Compound & System & Theory & Al 2p3/2 CLS relative to the substrate component [eV] \\
\hline
pristine (0001) facet of α-phase Al$_2$O$_3$ & surface Al atom (bonded to 3 O, and to N of the adsorbate; 0.3 Å above the adsorbate-free surface's top heavy atom) beside intact adsorbed pyridine, coverage 0.73 × 10¹⁴ cm⁻² & HSE06 ΔSCF on r2SCAN+rVV10 geometries & -0.47 \\